Computed values

formula	space group	method	remark	magnetic moment [Bohr magnetons per atom]
cobaltous chloride	P4₂/nmc	r2SCAN+U+rVV10	-	0.00
AuTa₄₈Ge₁₅	P1	DFT-r2SCAN	-	0.00
CsCe12O24	P2/m	DFT-r2SCAN	the magnetic order is undecided	0.03
BaLa6Al2ThN6	Amm2	DFT-r2SCAN	the magnetic order is undecided	0.06
TcSn16Ge8Si7	P-4	DFT-r2SCAN	-	0.09
Ti₂Sr₃O₇	Pmm2	r2SCAN+U	-	0.00
NaAuIn3Pb	Cmcm	revTPSS	-	0.00
Ga₂LiCsTe₂Se₂	I-4m2	r2SCAN+rVV10	-	0.00
trizirconium tetranitride	Cmcm	DFT-r2SCAN	-	0.00
Zr₂CuN₃	R-3m	DFT-r2SCAN	-	0.00
Ta3GaGe4As	C2	DFT-r2SCAN	-	0.00
Cu₃AsS₄	Pmn2₁	HSE06+D3	-	0.00